DFT results

r2SCAN+rVV10 predicts that MgCdSn2P4 (I-4) has a 16 component of the elastic stiffness tensor in Voigt notation of -0.6 GPa.
r²SCAN gives RbNdW2O8 (C2/c) a 46 component of the elastic stiffness tensor in Voigt notation of -13.2 GPa.
r²SCAN gives Y6Pt2Se3S (C2/m) a 46 component of the elastic stiffness tensor in Voigt notation of 10.7 GPa.
r2SCAN+U gives Co2Sc2O7 (I41/a) a 11 component of the elastic stiffness tensor in Voigt notation of 360 GPa, a 12 component of the elastic stiffness tensor in Voigt notation of 191 GPa, a 13 component of the elastic stiffness tensor in Voigt notation of 138 GPa, a 33 component of the elastic stiffness tensor in Voigt notation of 406 GPa, a 44 component of the elastic stiffness tensor in Voigt notation of 100 GPa and a 66 component of the elastic stiffness tensor in Voigt notation of 142 GPa.
r²SCAN gives Y6SeO12 (R-3) a 15 component of the elastic stiffness tensor in Voigt notation of 2.6 GPa.
r2SCAN+U predicts that CaNiF6 (R-3) has a 11 component of the elastic stiffness tensor in Voigt notation of 49.1 GPa, a 12 component of the elastic stiffness tensor in Voigt notation of 4.0 GPa, a 13 component of the elastic stiffness tensor in Voigt notation of 22.9 GPa, a 33 component of the elastic stiffness tensor in Voigt notation of 68.6 GPa, a 44 component of the elastic stiffness tensor in Voigt notation of 35.8 GPa and a 14 component of the elastic stiffness tensor in Voigt notation of -15.1 GPa.
r²SCAN gives Au4Ga2Sn (Cmmm) (remark: elastically unstable) a 44 component of the elastic stiffness tensor in Voigt notation of 17.9 GPa, a 55 component of the elastic stiffness tensor in Voigt notation of -0.8 GPa and a 66 component of the elastic stiffness tensor in Voigt notation of 20.6 GPa.
r2SCAN+rVV10 predicts that SrSb2F12 (C2) has a 46 component of the elastic stiffness tensor in Voigt notation of -4.8 GPa.
r2SCAN+rVV10 gives Rb2MnCrS4 (Fddd) a 44 component of the elastic stiffness tensor in Voigt notation of 6.8 GPa, a 55 component of the elastic stiffness tensor in Voigt notation of 6.4 GPa and a 66 component of the elastic stiffness tensor in Voigt notation of 14.9 GPa.
r²SCAN gives Mg3Ni2In7 (Cmmm) a 11 component of the elastic stiffness tensor in Voigt notation of 108 GPa, a 12 component of the elastic stiffness tensor in Voigt notation of 41.4 GPa, a 13 component of the elastic stiffness tensor in Voigt notation of 38.3 GPa, a 22 component of the elastic stiffness tensor in Voigt notation of 77.9 GPa, a 23 component of the elastic stiffness tensor in Voigt notation of 45.5 GPa and a 33 component of the elastic stiffness tensor in Voigt notation of 100 GPa.
r²SCAN gives Ba8SrIn4N (I4/m) a 16 component of the elastic stiffness tensor in Voigt notation of 0.5 GPa.
r²SCAN gives Ag7SbSe6 (R3) a 15 component of the elastic stiffness tensor in Voigt notation of -0.1 GPa.